DFT results

Compound	System	Theory	Remark	Result
reaction Ru(MeCp)2* → Ru(cyclo[C(CH2)CHCHCHCH])(MeCp)* + H* on Ru(0001) precovered with 7.5 O per nm²	1.59 nm² cell	harmonic transition-state theory on RPBE//rev-vdW-DF2	the barrier may be too high, as the path starts above the reactants' lowest state; any barrier to entering the layer is left out; may be too fast, as any rise to the separated fragments isn't counted	log10 of the reactive sticking coefficient at 300 °C, neglecting site blocking by the layer -18.6
diffusion of the interstitial H along the coincidence interface of tetragonal MoSi2(110) with TiN(001)	matched at 6:12 surface cells, rotated by 1.7°, TiN strained by 2.7% and -3.8%	GGA-PBEsol	the same calculation in r2SCAN missed its lab check; an idealized interface	defect segregation energy with respect to bulk MoSi$_{2}$ (negative = bound) -0.95 eV